[PBEsol] cubic AlNiPdRh (F-43m): average volume per atom = 12.9 Å³ per atom
[r2SCAN] cubic Al8IrCo15Ta8 (F-43m): cell parameter a = 11.90 Å
[PBEsol] triclinic Ta3Si (P1), scandium replacing tantalum (4-fold site), on 1 of 24 sublattice sites (remark: doubtful: it relaxed to a cell whose proportions differ from the given one's by over 8%): electronic DOS in a window of about ±0.4 eV centered on the Fermi energy = 0.667 states/eV per atom
[rev-vdW-DF2] trigonal NbHf2C3 (P-3m1), zirconium replacing niobium, on 1 of 4 sublattice sites (remark: doubtful: it includes the strain energy of another functional's geometry): ΔE_sub = -0.64 eV